DFT-r2SCAN predicts that a $\mathrm{Al_{Sn}}$ center (site 1 of 4) in Sn$_{9}$Y$_{2}$Sr in #123 (1 in 18) has a near-Fermi-level density of states (DOS, window half-width ≈ 0.4 eV) of 0.435 states/eV per atom.
DFT-HSE06 gives a $\mathrm{Nb_{Mo}}$ center (site 2 of 4) in Mo$_{15}$Ta in #221 (1 in 30) a near-Fermi-level density of states (DOS, window half-width ≈ 0.4 eV) of 0.406 states/eV per atom.
rVV10 predicts that Al$_{10}$NiCo$_{3}$Ti$_{2}$ in #38 has a near-Fermi-level density of states (DOS, window half-width ≈ 0.4 eV) of 0.462 states/eV per atom.
DFT-r2SCAN predicts that a $\mathrm{Pb_{Pt}}$ center (next to 11 Fe and 1 Mn) in Pt$_{3}$Fe$_{8}$Mn in #10 (1 in 6) (remark: not the ground state) has a near-Fermi-level density of states (DOS, window half-width ≈ 0.4 eV) of 0.589 states/eV per atom, a spin polarisation near the Fermi level of -55.35 %, a total magnetic moment per cell of 56.38 μ_B and a maximum site-projected spin moment of 3.893 μ_B.
DFT-r2SCAN predicts that Al$_{12}$Si in #204 (remark: doubtful) has a near-Fermi-level density of states (DOS, window half-width ≈ 0.4 eV) of 0.411 states/eV per atom.
DFT-r2SCAN gives W$_{2}$La$_{3}$N$_{6}$ in #139 a near-Fermi-level density of states (DOS, window half-width ≈ 0.4 eV) of 0.344 states/eV per atom.
GFN1-xTB (tight binding) gives a $\mathrm{As_{S}}$ center (site 3 of 3) in Pt$_{2}$Ti$_{2}$S$_{3}$Se$_{5}$ in #6 (1 in 6) a near-Fermi-level density of states (DOS, window half-width ≈ 0.4 eV) of 1.148 states/eV per atom.
mBEEF gives Ta4W3 in R-3m a near-Fermi-level density of states (DOS, window half-width ≈ 0.4 eV) of 0.837 states/eV per atom.
AM05 gives Zr substituting for Sc (next to 3 Al, 4 Cu, 1 Ir and 6 Sc) in Sc4IrCu2Al in R-3m (1 in 16) a near-Fermi-level density of states (DOS, window half-width ≈ 0.4 eV) of 0.642 states/eV per atom.
DFT-HSE06 predicts that a neutral $\mathrm{V_{W}}$ center in Mo$_{5}$WC$_{3}$ in #8 (36-atom cell) has a near-Fermi-level density of states (DOS, window half-width ≈ 0.4 eV) of 0.387 states/eV per atom.
DFT-r2SCAN predicts that Cu$_{2}$Rh$_{4}$Ir in #44 has a near-Fermi-level density of states (DOS, window half-width ≈ 0.4 eV) of 1.156 states/eV per atom.
HSE03 predicts that a $\mathrm{Mg_{Au}}$ center in Sn$_{4}$AuNi$_{2}$ in #166 (1 in 4) has a near-Fermi-level density of states (DOS, window half-width ≈ 0.4 eV) of 0.317 states/eV per atom.
rev-vdW-DF2 predicts that Zn substituting for Nb in Nb in Im-3m (1 in 32) has a near-Fermi-level density of states (DOS, window half-width ≈ 0.4 eV) of 1.336 states/eV per atom.
DFT-r2SCAN gives a $\mathrm{P_{As}}$ center in Pt$_{2}$BaAs$_{2}$ in #139 (1 in 10) a near-Fermi-level density of states (DOS, window half-width ≈ 0.4 eV) of 0.430 states/eV per atom.
DFT-PBEsol predicts that L12 Al$_{3}$Nb has a near-Fermi-level density of states (DOS, window half-width ≈ 0.4 eV) of 0.549 states/eV per atom.
MS0 predicts that ZrHfCS in #187 has a near-Fermi-level density of states (DOS, window half-width ≈ 0.4 eV) of 0.210 states/eV per atom.